[r2SCAN] tetragonal Ti₅AgAl₄ in P4/mmm: density of states within about 0.4 eV of the Fermi level = 0.846 states/eV per atom